First-principles data

Task: estimate the PBEsol result for NiSi₂Y₂Zn in Pmm2.
Answer: B0 99 GPa

Task: estimate the PBEsol result for Ca₃GeO₅ in P4̄3m.
Answer: atomic volume 14 Å3/atom

Q: What does PBEsol give for TiNi2Si2 in Fmmm?
A: The near-Fermi-level density of states (DOS, window half-width ≈ 0.4 eV) is 0.679 states/eV per atom and the max. Γ phonon freq. (computed cell) is 557.6 1/cm.

Task: estimate the r²SCAN+rVV10 result for FIrS in P3m1.
Answer: formation energy per atom -1.0 eV per atom

Q: What does HSE06 give for Sc2ZnAl3 in R-3m (+1.5% biaxial strain in the (0001) plane) (remark: without LO-TO splitting)?
A: The highest phonon wavenumber at q = 0 (without LO–TO splitting) is 413 1/cm.

Q: What does r²SCAN give for Be₂SSe₄Zn₃ in R3m (under 2 GPa pressure)?
A: The lowest optical-branch frequency at the BZ center (negative for an imaginary mode) is 42.86 1/cm, the ε∞ (isotropic average) is 5.861, the zero-frequency electronic refractive index (directional average) is 2.421 and the birefringence Δn (ne − no) is 0.018.

Task: estimate the GW (G0W0 from r²SCAN) result for kesterite Cu₂S₄SnZn (uniaxial [001] strain of +3%).
Answer: theoretical minimum direct band gap 0.842 eV

Task: estimate the PBEsol result for In4NPAs2 in I-4.
Answer: formation energy per atom -0.1 eV per atom